Simulation summary

amorphous InGaZnO<sub>4</sub> quenched at 3 K/ps, O atom (bonded to 2 Ga and 1 Zn; 3.31 Å from the defect) at an O vacancy (charge 0; the missing O was bonded to 1 In, 1 Ga and 2 Zn; nearest metals Ga at 1.7 Å, Zn at 1.7 Å, In at 2.6 Å, Zn at 2.8 Å and Ga at 3.7 Å) by LAK on r2SCAN geometries (remark: such values missed their lab check; a learned potential made the glass) → NQCC C_Q for ¹⁷O 5.64 MHz